Computed values

According to PET-OMat-S (machine-learned potential), an Au1 Li1 P2(010) slab (C2/m, #12) (film 14.5 angstroms in thickness) has a surface energy σ of 0.64 J/m².
At the r²SCAN level, a (110) film of VIrCuGa (about 10 Å thick, with Mn for the outermost Cu) shows a magnetization M of 0.59 μB per atom.